r2SCAN run on Si in place of Cu at a Σ5 symmetric tilt grain boundary in FCC Cu (boundary plane (210), tilt axis [001]), one silicon atom for every 0.14 nm² of grain boundary, elongated normal to it at 0 K with transverse dimensions constrained, 30-site bicrystal of least width 3.6 Å, boundaries separated by 12 Å, strain based on the clean bicrystal's length, positive values tensile (remark: not fully relaxed) finished: normal stress at 15% elongation = 10.9 GPa, normal stress at 21% elongation = 10.2 GPa
r2SCAN run on Bi-substituted Σ7 (321)[-111] symmetric tilt GB of fcc Al, one bismuth atom for every 0.30 nm² of grain boundary, elongated normal to it at 0 K with transverse dimensions constrained, 52-site bicrystal of least width 4.9 Å, boundaries separated by 14 Å, strain based on the clean bicrystal's length, positive values tensile (remark: not fully relaxed; a rearranged structure's, as it has already given way in part) finished: normal stress at 21% elongation = 4.1 GPa, normal stress at 30% elongation = 3.6 GPa